We ran r2SCAN on Eu2CaH6 (space group P-62m) and found that its maximum on-site magnetic moment is 6.60 Bohr magnetons, its magnetisation μ_0M is 1.43 T and its energy by which FM order is favored over the best competing order is 7 meV per magnetic atom.
When InCsF4 (space group P4/mmm) is calculated with PBE, the net magnetization is 0.00 Bohr magnetons per atom.
When GaRhMg (space group P4/nmm) is calculated with PBEsol, the bulk modulus (K) is 87 GPa, the rigidity modulus is 34 GPa and the Young's modulus E is 90 GPa.
We ran the RPA on formation and cohesion (on PBEsol's orbitals) on SrBeSi2N4 (space group P-62c) and found that its energy of formation from the elements within the RPA is -1.33 eV/atom and its cohesive energy E_coh from ACFDT-RPA is 5.41 eV/atom.